{"formula": "the reactant complex of the gas-phase silylation CuI + SiH4 → Cu(SiH3) + HI", "case": "singlet", "xc": "ωB97M-V//ωB97X-D3(BJ)", "remark": "not checked against measurements", "enthalpy at 298 K relative to the separated reactants [kJ/mol]": -73.9}
{"formula": "cleavage of the Si-N bond in Si(NH2)3-NH2 (Si3N4 cluster model) by aqueous F⁻ in the presence of NH4⁺", "case": "3 additional explicit water molecules, 1 M preassociated etchant, associative pathway", "xc": "PBE0-D3(BJ)/SMD//B3LYP-D4", "remark": "this method missed its lab check; ωB97M-V's Si-N barriers are far below those from measured etch rates", "Gibbs energy barrier at 25 °C (largest rise from the reactants or any minimum reached first) [kJ/mol]": 41.2, "log10 of the Eyring rate per bond in s⁻¹ (25 °C, 1 mol/L of preassociated etchant)": 5.6}
{"formula": "amorphous InGaZnO_x (In/Ga/Zn molar ratio 10/1/1)", "case": "O atom (bonded to 3 In and 1 Ga; 3.88 Å from the defect) at an O vacancy holding two H (charge 0; as two H on metals; the missing O was bonded to 4 In; nearest metals In at 2.1 Å, In at 2.2 Å, In at 2.3 Å, In at 2.3 Å and In at 3.4 Å)", "xc": "r2SCAN", "remark": "such values missed their lab check; a learned potential made the glass", "quadrupole coupling C_Q of ¹⁷O [MHz]": -2.77, "field-gradient asymmetry η": 0.25}
{"formula": "dissociation of gaseous AlF(OH)2 into AlF(OH) and OH", "xc": "B2GP-PLYP-D3(BJ)//ωB97X-D3(BJ)", "remark": "not checked against measurements", "bond dissociation energy at 0 K [eV]": 5.46}
{"formula": "AlMe2Cl adsorbed on bare wurtzite ZnO(10-10)", "case": "coverage 0.75 per nm², reacted: split into AlCH3Cl (on O and Zn) and CH3 (on Zn), 1 Al-C bond opened", "xc": "ωB97M-V//r2SCAN+rVV10", "remark": "not checked against measurements; counts from the monomer, though the vapour can be largely dimers; other products may be lower", "reactive adsorption energy from the gas (negative if exothermic) [eV]": -3.30}
{"formula": "glassy TiSi2O6", "case": "reaction Ti-O + H2O → Ti-OH + H-O of one molecule with one Ti-O bond, at one 1.81 Å bond picked as typical, with the attacked Ti bonded to 4 O, and the leaving O to 1 Si and 1 Ti at an angle of 155° to the bond, in the product", "xc": "r2SCAN+rVV10", "remark": "a learned potential made the glass; the attacked bond doesn't fully break", "Bader charge of the attacked Ti [e]": 2.33, "Bader charge of the leaving O [e]": -1.48, "Bader charge of the molecule's O [e]": -1.22, "Bader charge of the transferred H [e]": 0.69}
{"formula": "Ge(100)-(2×1), with one OH and one H on each dimer, and every OH on the same side of the row", "case": "band of the O-H stretch of OH bonded to Ge (4 modes per cell), 1.3 nm² cell", "xc": "PBEsol", "mean length of the stretching bonds [Å]": 0.976}
{"formula": "amorphous In-Ga oxide (In:Ga = 1:2)", "case": "O atom (bonded to 1 In and 3 Ga; to 3 Ga without the defect; 2.43 Å from the defect) at an O vacancy holding one H (charge -1; as H on metal; the missing O was bonded to 4 Ga; nearest metals Ga at 1.7 Å, Ga at 2.0 Å, Ga at 2.2 Å, Ga at 2.2 Å and Ga at 3.3 Å)", "xc": "r2SCAN", "remark": "such values missed their lab check; a learned potential made the glass; it may ionize in a larger cell; metals trap two of the electrons, and in HSE06 such forms are almost never as stable as charge +1", "quadrupole coupling C_Q of ¹⁷O [MHz]": 4.33, "field-gradient asymmetry η": 0.80}
{"formula": "gas-phase ion-pair formation e⁻ + La(SMe)3 → La(SMe)2⁺ + SMe⁻ + e⁻", "xc": "r2SCAN-D4//ωB97X-D3(BJ)", "remark": "not checked against measurements", "thermochemical threshold energy at 0 K [eV]": 7.26}
{"formula": "β-LiPb", "case": "at the r2SCAN equilibrium geometry", "xc": "r2SCAN + spin-orbit coupling", "remark": "the lattice has imaginary phonons at 295 K in one or more functionals", "ballistic conductance per area (across the (001) plane) [×10¹⁵ S/m²]": 0.621, "ballistic conductance per area (across the (110) plane) [×10¹⁵ S/m²]": 0.725, "ballistic conductance per area (across the (111) plane) [×10¹⁵ S/m²]": 0.796}
{"formula": "AlF/W(110)", "xc": "rev-vdW-DF2", "zero-point energy change on adsorption [eV]": 0.05, "net Bader charge on the adsorbate [e]": 0.55, "work function change on adsorption (one adsorbate per 1.14 nm²) [eV]": 0.49, "highest harmonic wavenumber of the adsorbate [cm-1]": 816}
{"formula": "O⁻ formation from gaseous SO2H2 by electron-induced ion-pair dissociation, leaving S(O)H2⁺", "xc": "ωB97M-V//ωB97X-D3(BJ)", "remark": "not checked against measurements", "thermochemical threshold energy at 0 K [eV]": 12.80}
{"formula": "La2Ni5C3", "sg": "P4/mbm", "case": "r2SCAN structure", "xc": "r2SCAN + spin-orbit coupling", "ballistic conductance per area (across the (001) plane) [×10¹⁵ S/m²]": 0.0877, "ballistic conductance per area (across the (100) plane) [×10¹⁵ S/m²]": 0.0864, "ballistic conductance per area (across the (110) plane) [×10¹⁵ S/m²]": 0.0812, "ballistic conductance per area (across the (101) plane) [×10¹⁵ S/m²]": 0.0902, "ballistic conductance per area (across the (111) plane) [×10¹⁵ S/m²]": 0.0903}
{"formula": "amorphous In-Zn mixed oxide with a molar In-to-Zn ratio of 1:5", "case": "Zn atom (bonded to 4 O; 3.37 Å from the defect) at interstitial H (charge -1; as H on metal; nearest metals Zn at 1.6 Å, In at 2.1 Å, Zn at 2.6 Å, Zn at 3.2 Å and Zn at 3.2 Å)", "xc": "HSE06 on r2SCAN geometries", "remark": "such values missed their lab check; a learned potential made the glass; usually not the lowest form at this charge", "quadrupole coupling C_Q of ⁶⁷Zn [MHz]": -17.1}
{"formula": "an In dangling bond (backed by two As and one O) with Si in place of the In near the interface of HfO2 on In-terminated InAs(001)", "case": "0.2 Å into the InAs from interface 1, the upper cation-terminated (001) face of InAs against HfO2", "xc": "TASK", "remark": "one site in one model; shallow levels aren't counted", "stable charge across the gap of InAs [e]": 1}
{"formula": "•C≡C3 dangling-bond defect centered on a top-layer Si site near the SiO2/4H-SiC{0001} interface (model 4)", "case": "0.9 Å into the 4H-SiC from interface 1, the Si face, (0001), of 4H-SiC against SiO2, total charge 0, reaction: C-H + HF → C-F + H2", "xc": "HISS", "remark": "one path at one site in one model; an end point may not be fully relaxed; not checked against measurements", "reaction energy (final less initial state) [eV]": 1.10}